Simulation summary

According to HSE06 hybrid DFT, VAu in P4/nmm, No. 129 has a magnetic moment of 0.5 μB/atom. At the r2SCAN+rVV10 level, MoGeO2 in C2/m, No. 12 (keeping the MoSnO2 lattice) shows a magnetic moment of 0.0 μB/atom. According to r2SCAN meta-GGA, VInF3 in Pm-3m, No. 221 (-3% biaxial strain parallel to (111)) has a magnetic moment of 0.0 μB/atom. According to HSE06 hybrid DFT, Mn3Co4Si in I4/mmm, No. 139 has a magnetic moment of 2.1 μB/atom. According to LDA (VWN), MoCo2Au2 in P-3m1 has a magnetic moment of 0.4 μB/atom. At the MS-PBEl level, iron monoaluminide in Imma, No. 74 (ε_biax = +3% in the (001) plane, all other strains zero) (remark: doubtful: it relaxed to a cell whose proportions differ from the given one's by over 8%) shows a magnetic moment of 1.0 μB/atom. At the SOGGA level, CoPdAs in F-43m (on the lattice of RuPdAs) shows a magnetic moment of 0.0 μB/atom. According to AM05+U+SOC, MgMn3SeSTe2 in Pm (remark: not the ground state) has a magnetic moment of 1.9 μB/atom.